Calculated properties

Formula  System  Functional  Remark  Initial-state average ICOHP of the back bonds to Hf left unbroken, for surface O that gains 2 added H neighbors [eV]  Mean ICOHP per intact O–Hf back bond in the modified surface, surface O carrying 2 added H [eV]
initially clean m-HfO$_2$(-111) with an adsorbed HF density of 5.3 × 10¹⁴ cm⁻²  1.31 nm² cell  r2SCAN+rVV10  a rebuilt layer, which a real surface needn't reach; from a provisional projection  -6.98  -3.49